Computed values

Q: What does r²SCAN give for an O atom (bonded to 1 In, 1 Ga and 2 Zn; to 1 In, 1 Ga and 1 Zn without the defect; 3.92 Å from the defect) at an O vacancy (charge 0; the missing O was bonded to 3 In and 1 Ga; nearest metals In at 2.2 Å, Ga at 2.2 Å, In at 2.4 Å, In at 2.8 Å and In at 3.0 Å) in low-density amorphous InGaZnO<sub>4</sub> (5.53 g/cm³) (remark: not checked against measurements; a learned potential made the glass; with the core hole its sign may differ)?
A: The initial-state O 1s binding energy relative to the average for oxygen in the defect-free film is -0.53 eV and the initial-state O 1s core-level shift (CLS) from the same atom's binding energy in the pristine structure is -0.40 eV.